Computed values

Compound	Space group	System	Theory	Remark	Result
MnZnS2	Cm	biaxially strained by -1.5% in the (010) plane	GGA-PBEsol	-	volume 19.2 Å3/atom
ScTaAg2Ga2	Pmc2_1	-	r2SCAN+rVV10	doubtful: it includes the strain energy of another functional's geometry	formation energy -0.22 eV atom⁻¹
GeSi3O8	P-4m2	-	r²SCAN	-	formation energy -2.68 eV atom⁻¹
Ca2TiSnO6	P4/mmm	-	GGA-PBEsol	-	density 4.671 g cm⁻³; mean nearest-neighbour distance 2.092 Å; lattice constant a 3.940 Å; cell length c 7.846 Å; mean distance between the tin site and the 6 closest atoms 1.991 Å
CdTiBi2	R3m	with the lattice vectors of CdTiSb2	LAK	doubtful: the gap is so narrow that the bands may be crossed or inverted	computed min. direct gap 0.526 eV
1T-HfSe2	-	-	MACE-MPA-0 (machine-learned potential)	doubtful: it includes the strain energy of another functional's geometry	formation energy -1.33 eV atom⁻¹
MnP2O7	P63/m	no spin	PBE+U	-	computed Eg 0.00 eV
CsAu2Cl3	Cmcm	-	PET-MAD-S 1.6 (machine-learned potential)	-	lowest Γ-point phonon frequency excluding acoustic modes (imaginary reported as negative) -38.19 cm⁻¹
SnGe2Te3	I4/mmm	-	GGA-PBE	-	lattice constant a 4.357 Å; cell length c 18.43 Å; density 6.139 g cm⁻³; mean nearest-neighbour distance 2.992 Å
FeNbO4	Cmmm	-	GGA-PBEsol	not the ground state; doubtful	DOS near EF (about ±0.2 eV) 0.283 states/eV per atom; spin polarization P close to the Fermi level -27.41 %
4H-ZnS	-	biaxially strained by +0.75% in the (0001) plane	Stillinger-Weber (force field)	-	strain energy 0.632 meV/atom; ⟨σ∥⟩ (tension positive) 0.686 GPa
Cs2MoCdF6	Fm-3m	-	r²SCAN	doubtful; without LO-TO splitting	highest Γ-point phonon frequency 476 cm⁻¹
ScBaPI2	P-6m2	pressurized to 6 GPa	rVV10	-	computed min. direct gap 0.453 eV
Ni2AlO4	Fd-3m	-	LDA	-	DOS near EF (about ±0.4 eV) 0.571 states/eV per atom; spin polarization P close to the Fermi level 62.49 %; largest single-site spin moment (m_max) 1.134 Bohr magnetons
MnNiV4O12	C2	-	PBE+U	-	net magnetization 0.39 μB/atom
In2Ga3AlP6	Cm	-	PET-OMat-S (machine-learned potential)	-	volume 22.6 Å3/atom